DFT results

cleavage of cyclo[CH(SiI2)CHCHCHCH]* into C5H5* and SiI2* on the Si-terminated (10-11) facet of hexagonal-phase MoSi2 / RPBE//rev-vdW-DF2 (remark: the surface itself rearranges) / activation energy (Ea) relative to the adsorbed reactant state 0.78 eV
CH2CH* → CH2C* + H* on Co/Si-terminated CoSi(100) / optB88-vdW//rev-vdW-DF2 (remark: the same calculation in rev-vdW-DF2 missed its lab check) / activation energy (Ea) relative to the adsorbed reactant state 1.27 eV
elementary step CH3CH2CH3* + * → CH3CH2CH2* + H* on Ru(10-15) / RPBE//rev-vdW-DF2 (remark: the reactant is unbound in this method, so this means little) / activation energy (Ea) relative to the adsorbed reactant state 0.72 eV
the reaction CHC* → CH* + C* on Al/Rh-terminated RhAl(110) / r²SCAN+rVV10//rev-vdW-DF2 (remark: the same calculation in rev-vdW-DF2 missed its lab check) / activation energy (Ea) relative to the adsorbed reactant state 2.27 eV
elementary step AlHCl2* + * → AlHCl* + Cl* on Ir(111) / RPBE//rev-vdW-DF2 (remark: a bond is so stretched that an adsorbate may be little more than its pieces) / activation energy (Ea) relative to the adsorbed reactant state 0.38 eV
the reaction CF3C(O)2CHC(O)O* → CF3C(O)2CHCO* + O* on Cu(111) / RPBE//rev-vdW-DF2 / activation energy (Ea) relative to the adsorbed reactant state 0.66 eV
elementary step MoI2* + * → MoI* + I* on Mo(321) / r²SCAN+rVV10//rev-vdW-DF2 (remark: the same calculation in rev-vdW-DF2 missed its lab check; DFT didn't follow the whole path) / activation energy (Ea) relative to the adsorbed reactant state 0.28 eV
surface reaction CH3NCH_ads → CH2NCH_ads + H_ads on NiSi(010) terminated by both Ni and Si atoms (axis convention b < a < c) / optB88-vdW//rev-vdW-DF2 (remark: the same calculation in rev-vdW-DF2 missed its lab check) / activation energy (Ea) relative to the adsorbed reactant state 0.80 eV
the reaction MoO(NH)* → Mo(NH)* + O* on Mo/N-terminated β-Mo2N(001) / r²SCAN+rVV10//rev-vdW-DF2 (remark: the same calculation in rev-vdW-DF2 missed its lab check; the saddle has no imaginary mode on a rigid slab) / activation energy (Ea) relative to the adsorbed reactant state 2.20 eV
reaction Co(acac)2* → Co(acac)* + acac* on Al/Co-terminated CoAl(110) precovered with 5.0 CH3 per nm², 1.6 nm² cell, acac: acetylacetonate / r²SCAN+rVV10//rev-vdW-DF2 (remark: the same calculation in rev-vdW-DF2 missed its lab check on clean surfaces' barriers; the energy of spin polarization is rev-vdW-DF2's; the layer rearranges into a higher form than its reference, and a lower one may exist; getting through the layer probably has a higher barrier; only an estimate, as no saddle converged; the slab's lower magnetic state isn't used; may be off by tenths of an eV, from the treatment of spin; may be bound too weakly, as this method favours another spin) / activation energy (Ea) relative to the adsorbed reactant state 0.80 eV
Al(CH3)2Cl2(ads) → Al(CH3)2Cl(ads) + Cl(ads) on Al-terminated Al3Ta(110) / RPBE//rev-vdW-DF2 (remark: an earlier saddle may be higher) / activation energy (Ea) relative to the adsorbed reactant state 0.73 eV
surface reaction cyclo[C(CH2CH3)(SiCl3)CHCHCHCH](ads) → EtCp(ads) + SiCl3(ads) on Si-terminated IrSi(011) (b < a < c setting) / optB88-vdW//rev-vdW-DF2 (remark: the same calculation in rev-vdW-DF2 missed its lab check; only an estimate, as no saddle converged) / activation energy (Ea) relative to the adsorbed reactant state 1.97 eV / Ea,app (from the gas-phase reactant) 0.16 eV
the reaction cyclo[CCCH2CHCHCCHCH]* → cyclo[CCCHCHCCHCHCH]* + H* on Rh(111) / rev-vdW-DF2 (remark: this method missed its lab check) / activation energy (Ea) relative to the adsorbed reactant state 0.69 eV
loss of one N atom from adsorbed CCN to the surface, forming C2* and N*, on Si-terminated TiSi2 (C54) (111) / r²SCAN+rVV10//rev-vdW-DF2 (remark: the same calculation in rev-vdW-DF2 missed its lab check; the surface itself rearranges; a much lower path may exist) / activation energy (Ea) relative to the adsorbed reactant state 1.38 eV
reaction Ti(C2H5)CpCl2* → Ti(C2H4)CpCl2* + H* on Al-terminated Al3Ti(110) / RPBE//rev-vdW-DF2 (remark: a bond is so stretched that an adsorbate may be little more than its pieces; the barrier may be too low, as DFT didn't follow the whole path; the barrier may be far too high, as the path may not begin at the reactant's lowest pose) / activation energy (Ea) relative to the adsorbed reactant state 0.81 eV
the reaction CH2C(CH)O* → CH2C(C)O* + H* on Pt(111) / r²SCAN+rVV10//rev-vdW-DF2 (remark: the same calculation in rev-vdW-DF2 missed its lab check) / activation energy (Ea) relative to the adsorbed reactant state 0.42 eV
CH2C(O)CHC(C)O(a) → CC(O)CHCO(a) + CH2(a) on the cobalt (0001) surface / rev-vdW-DF2 (remark: this method missed its lab check) / activation energy (Ea) relative to the adsorbed reactant state 0.98 eV
CHC(ads) → CH(ads) + C(ads) on Ni(111) / optB88-vdW//rev-vdW-DF2 (remark: the same calculation in rev-vdW-DF2 missed its lab check) / activation energy (Ea) relative to the adsorbed reactant state 1.31 eV
the reaction SiHN(CH3)2* → SiN(CH3)2* + H* on Si-terminated TiSi(210) (axes b < c < a) / rev-vdW-DF2 (remark: this method missed its lab check) / activation energy (Ea) relative to the adsorbed reactant state 0.51 eV
scission of chemisorbed CHOH into adsorbed HCO and adsorbed H on CsCl-type RuSi(110) with Ru/Si termination / optB88-vdW//rev-vdW-DF2 (remark: the same calculation in rev-vdW-DF2 missed its lab check) / activation energy (Ea) relative to the adsorbed reactant state 0.54 eV
the reaction COH* → CO* + H* on Al/Ni-terminated NiAl(110) / rev-vdW-DF2 (remark: this method missed its lab check) / activation energy (Ea) relative to the adsorbed reactant state 0.96 eV
SiI2N(C(CH3)(NCH(CH3)2))(CH(CH3)2)* → iPr-amd* + SiI2* on the Si-terminated CoSi2(111) surface, iPr-amd: N,N'-diisopropylacetamidinate / r²SCAN+rVV10//rev-vdW-DF2 (remark: the same calculation in rev-vdW-DF2 missed its lab check) / activation energy (Ea) relative to the adsorbed reactant state 0.79 eV
reaction (EtCp)* → cyclo[C(CHCH3)CHCHCHCH]* + H* on Al-terminated RuAl(100) / RPBE//rev-vdW-DF2 / activation energy (Ea) relative to the adsorbed reactant state 1.28 eV
the reaction SiH2CH3* → SiHCH3* + H* on Si-terminated tetragonal WSi2(112) / rev-vdW-DF2 (remark: this method missed its lab check; the saddle has no imaginary mode on a rigid slab) / activation energy (Ea) relative to the adsorbed reactant state 0.22 eV